DFT results

When ordered Hf<sub>0.5</sub>Zr<sub>0.5</sub>O<sub>2</sub> (space group Pc) (ε<sub>biax</sub> = -0.5% in the (001) plane) is calculated with DFT (PBEsol) (remark: without LO-TO splitting), the highest optical phonon frequency at Γ is 725 1/cm.
We ran PET-OMat-S (machine-learned potential) on Al<sub>4</sub>FeTi<sub>3</sub> (space group P4/mmm) (remark: without LO-TO splitting) and found that its highest optical phonon frequency at Γ is 333 1/cm.
When In2CoNiSb2 (space group R3m) is calculated with DFT (PBEsol) (remark: without LO-TO splitting), the highest optical phonon frequency at Γ is 198 1/cm.
When ordered ZnSn<sub>0.5</sub>Ge<sub>0.5</sub>N<sub>2</sub> (space group I-4) (uniaxial strain ∥ [001]: -0.5%) is calculated with DFT (PBEsol) (remark: without LO-TO splitting), the highest optical phonon frequency at Γ is 698 1/cm.
When B20 GeRu (uniaxial strain ∥ [110]: +0.5%) is calculated with SevenNet-0 (machine-learned potential) (remark: without LO-TO splitting), the highest optical phonon frequency at Γ is 223 1/cm.
When LiNSeTh (space group R-3m) (strained +2.25% in shear between [11-20] and [1-100]) is calculated with MACE-MPA-0+D3(BJ) (machine-learned potential) (remark: without LO-TO splitting), the highest optical phonon frequency at Γ is 553 1/cm.
When As<sub>5</sub>B<sub>2</sub>Ga<sub>3</sub> (space group R3m) is calculated with SevenNet-l3i5 (machine-learned potential) (remark: without LO-TO splitting), the highest optical phonon frequency at Γ is 653 1/cm.
We ran DFT (PBEsol) on Mo<sub>2</sub>V<sub>3</sub> (space group R-3m) (remark: without LO-TO splitting) and found that its highest optical phonon frequency at Γ is 277 1/cm.
We ran HSE06 hybrid DFT on As<sub>2</sub>SbSc<sub>6</sub>Se<sub>3</sub> (space group C2/m) (remark: without LO-TO splitting) and found that its highest optical phonon frequency at Γ is 303 1/cm.
We ran DFT (PBEsol) on AgCa2GaTe4 (space group I-42m) (remark: without LO-TO splitting) and found that its highest optical phonon frequency at Γ is 210 1/cm.
We ran PET-OMat-S (machine-learned potential) on ordered CsNa<sub>0.5</sub>Li<sub>0.5</sub>Te<sub>0.25</sub>Se<sub>0.75</sub> (space group Fmm2) (pressurized to 4.5 GPa) (remark: without LO-TO splitting) and found that its highest optical phonon frequency at Γ is 324 1/cm.
We ran MACE-MPA-0 (machine-learned potential) on ZrRu6Si4 (space group P-6m2) (remark: without LO-TO splitting) and found that its highest optical phonon frequency at Γ is 382 1/cm.
When B4 magnesium selenide (ε<sub>biax</sub> = +2% in the (0001) plane) is calculated with DFT (PBEsol) (remark: without LO-TO splitting), the highest optical phonon frequency at Γ is 274 1/cm.
We ran DFT (PBEsol) on Ti3NbAl2C2 (space group P3m1) (remark: without LO-TO splitting) and found that its highest optical phonon frequency at Γ is 669 1/cm.
We ran r2SCAN meta-GGA on CaGe<sub>2</sub>PtSi (space group I4mm) (ε<sub>biax</sub> = -1.2% in the (110) plane) (remark: without LO-TO splitting) and found that its highest optical phonon frequency at Γ is 380 1/cm.
We ran r2SCAN meta-GGA on Ru3RhSn8 (space group P422) (+2% biaxial strain in the (100) plane) (remark: without LO-TO splitting) and found that its highest optical phonon frequency at Γ is 216 1/cm.
We ran PET-OMat-S (machine-learned potential) on Hf<sub>3</sub>PtZn<sub>2</sub> (space group P-3m1) (remark: without LO-TO splitting) and found that its highest optical phonon frequency at Γ is 192 1/cm.
We ran rev-vdW-DF2 on AlCdIr<sub>2</sub> (space group P4/mmm) (remark: without LO-TO splitting) and found that its highest optical phonon frequency at Γ is 334 1/cm.
When Br<sub>4</sub>Cu<sub>2</sub>Zn (space group P-42m) (pressurized to 3 GPa) is calculated with AM05 (remark: without LO-TO splitting), the highest optical phonon frequency at Γ is 228 1/cm.
When Br<sub>6</sub>F<sub>3</sub>Lu<sub>2</sub>Y (space group C2/m) (under uniaxial strain of +1% in the [001] direction, other dimensions fixed) is calculated with HSE06+D3(BJ) (remark: without LO-TO splitting), the highest optical phonon frequency at Γ is 515 1/cm.
When ordered TiTa<sub>0.5</sub>Nb<sub>0.5</sub>Cu<sub>4</sub> (space group C2/m) (ε<sub>biax</sub> = -1% in the (010) plane) is calculated with DFT (PBEsol) (remark: without LO-TO splitting), the highest optical phonon frequency at Γ is 310 1/cm.
We ran DFT (PBEsol) on ZrTi3N2 (space group Imma) (at 4 GPa) (remark: without LO-TO splitting) and found that its highest optical phonon frequency at Γ is 654 1/cm.
When BiSbAs2 (space group R3m) (-0.5% uniaxial strain along [1-100]) is calculated with rVV10 (remark: without LO-TO splitting), the highest optical phonon frequency at Γ is 202 1/cm.
When Bi<sub>2</sub>F<sub>8</sub>Hg (space group C2/m) is calculated with r2SCAN meta-GGA (remark: without LO-TO splitting), the highest optical phonon frequency at Γ is 495 1/cm.
When A15 Nb3Sn (space group Pm-3n) (+2% uniaxial strain along [111], other dimensions held) is calculated with r2SCAN meta-GGA (remark: without LO-TO splitting), the highest optical phonon frequency at Γ is 200 1/cm.
When CaF<sub>6</sub>VZn (space group P312) (under biaxial strain of +3.6% in the (0001) plane, other dimensions fixed) is calculated with DFT (PBEsol) (remark: without LO-TO splitting), the highest optical phonon frequency at Γ is 396 1/cm.
When InGa2Al3P6 (space group P-4m2) is calculated with DFT (PBEsol) (remark: without LO-TO splitting), the highest optical phonon frequency at Γ is 456 1/cm.
When ordered Ga<sub>0.5</sub>In<sub>0.5</sub>As<sub>0.5</sub>Sb<sub>0.5</sub> (space group P3m1) (ε<sub>biax</sub> = +1.5% in the (11-20) plane) is calculated with BEEF-vdW (remark: without LO-TO splitting), the highest optical phonon frequency at Γ is 226 1/cm.
We ran r2SCAN meta-GGA on CuPt<sub>2</sub>W (space group P4/mmm) (ε<sub>biax</sub> = +0.75% in the (100) plane) (remark: without LO-TO splitting) and found that its highest optical phonon frequency at Γ is 208 1/cm.
When LaMg<sub>2</sub>Zn<sub>2</sub> (space group I4/mmm) is calculated with HSE06 hybrid DFT (remark: without LO-TO splitting), the highest optical phonon frequency at Γ is 255 1/cm.
We ran HSE06 hybrid DFT on In<sub>2</sub>N<sub>7</sub>Sc<sub>3</sub>Y<sub>2</sub> (space group R3m) (remark: without LO-TO splitting) and found that its highest optical phonon frequency at Γ is 642 1/cm.
We ran r2SCAN meta-GGA on ordered Sc<sub>0.5</sub>In<sub>0.25</sub>Al<sub>0.25</sub>N (space group P4mm) (remark: without LO-TO splitting) and found that its highest optical phonon frequency at Γ is 764 1/cm.